α-quartz SiO₂, interstitial Au (Auᵢ), charge 0, spin 1/2, about C1 symmetry, nucleus: Au with 4 O at 2.33 to 2.65 Å and 1 Si at 2.42 Å, part of the defect and with the most spin / PBEsol on HSE06 geometries (remark: transition-metal guests' couplings missed their lab check; this charge is never the stable one) / isotropic hyperfine parameter a for ¹⁹⁷Au 2245 MHz / axial hyperfine constant b of the ¹⁹⁷Au nucleus (where A∥ = a + 2b) 1.28 MHz